Computed values

Q: What does rev-vdW-DF2//r2SCAN+rVV10 give for the reaction Br* + H* → HBr(g) (recombinative desorption) at two neighbouring rebonded atoms at a step's foot (Ge-Br and Ge-H) on otherwise H-passivated Si(001)-2×1 surface with rebonded SB steps (4.73 nm² cell) (remark: not checked against measurements; a state with two lone dangling bonds may have a lower, spin-polarized form)?
A: The reaction energy to the separated products is 2.40 eV.

Q: What does RPBE//rev-vdW-DF2 give for the reaction TaCp(CO)2* → Ta(CO)2* + (Cp)* on N-terminated ε-TaN(10-11) (remark: this method puts whole depositions too far uphill; a pose with a barely broken bond is lower)?
A: The Δ<sub>r</sub>E for separately adsorbed species is 0.74 eV.

Task: estimate the RPBE//rev-vdW-DF2 result for SiHCl<sub>3</sub>(ads) → SiHCl<sub>2</sub>(ads) + Cl(ads) on C54 TiSi<sub>2</sub>(111) (Si termination, N(CH<sub>3</sub>)<sub>2</sub> precoverage 3.7 nm⁻²) (1.36 nm² cell) (remark: not checked against measurements; the layer rearranges into a higher form than its reference, and a lower one may exist).
Answer: Δ<sub>r</sub>E for separately adsorbed species 0.61 eV

Q: What does rev-vdW-DF2 give for the SiCl<sub>2</sub>OCH(CH<sub>3</sub>)<sub>2</sub>* fragmentation step giving CH<sub>3</sub>CH(CH<sub>3</sub>)O* + SiCl<sub>2</sub>* on a Ti<sub>5</sub>Si<sub>3</sub>(0001) slab with an Si/Ti mixed termination (remark: not checked against measurements; the program warned about an electronic state)?
A: The Δ<sub>r</sub>E for separately adsorbed species is -1.20 eV.

Q: What does rev-vdW-DF2 give for the elementary step Ir(acac)* → Ir* + acac* at the Ir(100) surface (acac: acetylacetonate) (remark: this method puts whole depositions too far uphill)?
A: The Δ<sub>r</sub>E for separately adsorbed species is 0.09 eV.

Task: estimate the rev-vdW-DF2 on r2SCAN+rVV10 geometries result for the reaction Sr-O + HCl → Sr-Cl + H-O of one molecule with one Sr-O bond in amorphous SrTiO3 (at one 2.44 Å bond picked for a low product, with the attacked Sr bonded to 7 O, and the leaving O to 1 Ti and 3 Sr at angles of 100°, 105° and 111° to the bond) (remark: the same calculation in r2SCAN+rVV10 missed its lab check on reaction energies; a learned potential made the glass; other bonds change too; the search is unsure in glasses with a metal; the molecule splits at another bond first; the attacked bond doesn't fully break).
Answer: energy of the product minus that of the free molecule plus the empty glass -1.77 eV

Task: estimate the rev-vdW-DF2//r2SCAN+rVV10 result for the etch step (*Si)2(*SiH)Si• + XeF2(g) → (*Si)2(*SiH)SiF + XeF(g) (the dangling bond taking F from XeF2) on Si(100)-(2×1), with one H on each dimer atom (1.18 nm² cell) (remark: not checked against measurements; other bonds change too).
Answer: energy of reaction for infinitely separated reactants and products -2.98 eV, reaction energy from separated reactants to adsorbed products -5.85 eV and desorption energy E<sub>des</sub> of the volatile product 2.87 eV

Q: What does rev-vdW-DF2 give for the Al(CH<sub>3</sub>CH(CH<sub>2</sub>)CH<sub>3</sub>)2I* → Al(CH<sub>3</sub>CH(CH<sub>2</sub>)CH<sub>3</sub>)2* + I* step on Al-terminated ZrAl<sub>3</sub>(110) in the D0₂₃ (tI16) structure (remark: this method puts whole depositions too far uphill)?
A: The Δ<sub>r</sub>E for separately adsorbed species is -0.38 eV.

Task: estimate the RPBE//rev-vdW-DF2 result for the reaction ZrCpCl3* → ZrCpCl2* + Cl* on Si-terminated ZrSi2(021) (axes c < a < b) (remark: this method puts whole depositions too far uphill).
Answer: Δ<sub>r</sub>E for separately adsorbed species -0.81 eV

Task: estimate the RPBE//r2SCAN+rVV10 result for the reaction AlCl2* → AlCl* + Cl* (decomposition of an adsorbed fragment; the group's Cl moves to a surface Ge atom that is bonded to its site, and its Al atom bonds to a surface Ge atom that is two bonds from its site) at neighbouring atoms of two dimers in one row (Ge-AlCl2 and Ge-Cl) on otherwise clean Ge(001)-2×1 (2.56 nm² cell) (remark: not checked against measurements; a state with two lone dangling bonds may have a lower, spin-polarized form; the surface rearranged as it relaxed).
Answer: energy of reaction 1.20 eV

Q: What does r2SCAN+rVV10//rev-vdW-DF2 give for the reaction CF2O* → CF2* + O* on Pt(111) (remark: not checked against measurements)?
A: The Δ<sub>r</sub>E for separately adsorbed species is 0.11 eV.

Task: estimate the ωB97M-V//r2SCAN+rVV10 result for the etch step *HfBr2 + HBr(g) → *HfBr2-Br + H (on 1 O), where Br is shared with Hf (HBr splitting its H-Br bond; once the site has reacted with 2 HBr) on clean (001)-oriented slab of monoclinic HfO<sub>2</sub> (1.06 nm² cell) (remark: not checked against measurements; other bonds change too; the product isn't quite the equation's; the surface is metastable, as it has a lower form).
Answer: reaction energy ΔE<sub>r</sub> from the isolated reactants to the product -1.49 eV

Q: What does rev-vdW-DF2 on r2SCAN+rVV10 geometries give for the reaction Ge-Se + H2S → Ge-SH + H-Se of one molecule with one Ge-Se bond in vitreous GeSe<sub>2</sub> (mean over 3 typical bonds) (remark: the same calculation in r2SCAN+rVV10 missed its lab check on reaction energies; a learned potential made the glass; at some sites it includes a lasting rearrangement of the glass)?
A: The energy of the product minus that of the free molecule plus the empty glass is 0.43 eV.

Q: What does r2SCAN on r2SCAN+rVV10 geometries give for the reaction Ga-O + H2S → Ga-SH + H-O of one molecule with one Ga-O bond in vitreous Ga<sub>2</sub>O<sub>3</sub> (mean over 3 typical bonds) (remark: the same calculation in r2SCAN+rVV10 missed its lab check on reaction energies; a learned potential made the glass; the search is unsure in glasses with a metal; many such bonds gave no path; at some sites the attacked bond doesn't fully break; at some sites it includes a lasting rearrangement of the glass)?
A: The energy of the product minus that of the free molecule plus the empty glass is 1.75 eV.

Task: estimate the optB88-vdW//rev-vdW-DF2 result for the decomposition of SiH<sub>2</sub>I<sub>2</sub>* to SiH<sub>2</sub>I* + I* over silicon-terminated tetragonal MoSi<sub>2</sub>(112) with preadsorbed chlorine (8.1 atoms/nm²) (1.24 nm² cell) (remark: not checked against measurements; the surface itself rearranges; the layer rearranges into a higher form than its reference, and a lower one may exist; the layer rearranges into a lower form than its reference; the layer has a lower arrangement that the search missed; may include a further rebuilding of the surface).
Answer: Δ<sub>r</sub>E for separately adsorbed species 1.25 eV

Q: What does r2SCAN+rVV10//rev-vdW-DF2 give for the reaction MoH2Cp2* → MoH2(cyclo[CCHCHCHCH])(Cp)* + H* on Mo(110) (remark: this method puts whole depositions too far uphill; an adsorbate's ring lies on the surface, and has nearly left its metal)?
A: The Δ<sub>r</sub>E for separately adsorbed species is -0.84 eV.